DFT results

* ordered Sn0.25Ge0.75S0.25Se0.75 in No. 6, Br atom occupying a Se lattice site (BrSe) (next to 2 Ge and 1 Sn), 1 in every 12 substituted: r²SCAN+rVV10 calculated largest energy gap near the Fermi level 1.004 eV, calculated gap between the highest occupied and lowest unoccupied levels 0.000 eV
* rutile VO2 in P42/mnm, (100) surface, 6.8 Å film: LDA near-Fermi-level density of states (DOS, window half-width ≈ 0.2 eV) 0.849 states/eV per atom